DFT results

Within r²SCAN-L, Ir2CuAl (Fm-3m) is found to have an electronic density of states near the Fermi level (within about 0.2 eV) of 0.946 states/eV per atom and a mean Fermi velocity ⟨v_F⟩ of 3.870 10⁵ m/s.

Al8Au3Ni (Pm-3m) was studied in optB88-vdW, where its lowest optical phonon frequency at Γ (imaginary shown as negative) equals 87.50 cm^-1.